| formula | space group | system | functional | result |
|---|---|---|---|---|
| HgCd2Te3 (mercury cadmium telluride) | Cc, #9 | (010) surface plane | r²SCAN+rVV10 | surface energy γ 0.3 J m-2 |
| TaSbO4F2 | C2, #5 | - | HSE06 | calculated Eg^dir 4.61 eV |
| CoS | F-43m | - | PBEsol | shear modulus μ 18 GPa; Young's modulus of elasticity 51 GPa |
| CsNaBiS2 (cesium sodium bismuth sulfide) | Pc, #7 | - | r²SCAN+rVV10 | ΔHf -1.0 eV atom⁻¹ |
| La4ZnO4TeSe2 | I-4m2, #119 | As substituting for Se (As_Se) | r²SCAN, against HSE06's band edges | dopant acceptor level above the VBM 0.77 eV; trap depth of the deepest defect level, relative to the nearest band edge 0.77 eV |
| RbPb26Se26F | Cm, #8 | - | HSEsol | ΔHf -0.7 eV atom⁻¹ |
| Cu2MgTe2 (copper magnesium telluride) | P-3m1, #164 | - | r2SCAN | compression modulus 61 GPa |
| intermetallic ZrNbBi | I4/mmm, #139 | (001) surface plane | r²SCAN+rVV10 | surface energy γ 0.9 J m-2 |
| ScPdB3 | P-6m2 | (0001) surface | r2SCAN | H2O adsorption energy ΔE_ads in the molecular state from r2SCAN -0.43 eV |
| CuGeAsS | R3m | - | HSE06 | ΔHf -0.3 eV atom⁻¹ |
| CsY2CuSe4 | Cmcm | - | r²SCAN+rVV10 | minimum swap energy ΔE_swap over pairs of unlike atoms 2.59 eV |
| LuO(OH) | I4/m, #87 | - | a learned potential, on slabs that it relaxed and DFT didn't | average surface energy of the equilibrium crystal shape from slabs relaxed with a machine-learned potential rather than DFT 0.51 J m-2; surface area share of the dominant form in the equilibrium morphology (slabs relaxed by ML potential, not DFT) 75 %; Wulff shape flatness (MLIP-relaxed slabs, no DFT relaxation) 1; Wulff shape elongation (MLIP-relaxed slabs, no DFT relaxation) 2.54; sphericity of the equilibrium crystal shape from slabs relaxed with a machine-learning potential rather than DFT 0.79 |